{"compound": "L12 Pd3Sn(111) surface", "system": "11.5 Å thick film", "method": "CHGNet 0.3.0 (machine-learned potential)", "surface formation energy [J/m2]": 0.64}